| compound | symmetry | functional | bulk modulus B [GPa] | measured |
|---|---|---|---|---|
| HfZn₂Se₄ | I4̄ | r2SCAN+rVV10 | 38 | - |
| W₃Zn₂O₈ | R3̄m | r2SCAN+U | 176 | - |
| Ru₃Ti₃AsP₂ | Pnma | r2SCAN+rVV10 | 225 | - |
| cubic sodium tungsten bronze (WNaO₃) | - | DFT (r2SCAN) | 231 | - |
| Sc2Au3Ga5 | Cmc21 | DFT (r2SCAN) | 109 | - |
| AlCu₃Ti | Cmcm | DFT (r2SCAN) | 151 | - |
| Lu2ZnS4 | Fd-3m | r2SCAN+rVV10 | 79 | - |
| Ru₇TiO₁₆ | Immm | DFT (r2SCAN) | 262 | - |
| CuLiSb | F4̄3m | DFT-PBEsol | 67 | - |
| Sc2ZnC | P4/nmm | DFT (r2SCAN) | 104 | - |
| Y2IrAlH12 | I-42d | DFT (r2SCAN) | 62 | - |
| As2S3 | P-3m1 | r2SCAN+rVV10 | 43 | As2S3 (amorphous): bulk modulus = 13 GPa (adiabatic) |
| Hf4N | Pm-3m | DFT (r2SCAN) | 153 | - |
| Al₂InSb₃ | Imm2 | r2SCAN+rVV10 | 54 | - |
| SiO2 | C2/c | DFT (r2SCAN) | 143 | SiO2 (phase not stated): bulk modulus = 38 GPa (silica) |
| OsFeNb₂Sb₂ | P4̄m2 | DFT (r2SCAN) | 185 | - |
| SnCaN₂ | R3̄m | DFT (r2SCAN) | 158 | - |
| Cd₂Mg₄Ba | P4₂/mnm | DFT (r2SCAN) | 35 | - |
| Sn₅CuCo₄Nb₃Zr₂ | I4̄m2 | DFT (r2SCAN) | 149 | - |
| BaRb₅CsSi₈O₂₀ | Pm | DFT (r2SCAN) | 45 | - |
| MoLu₂O₆ | P2/c | DFT (r2SCAN) | 174 | - |
| Nb₃TaNi₄Sb₄O₂₄ | P2 | r2SCAN+U | 197 | - |
| NdAsSe | Pnma | r2SCAN+rVV10 | 79 | - |
| BiSn₅Ir₆ | P6̄2m | DFT (r2SCAN) | 168 | - |